Q: What does RPBE give for K2OsH5Br (I4mm) (remark: not the ground state)?
A: The volume is 20 Å³ per atom.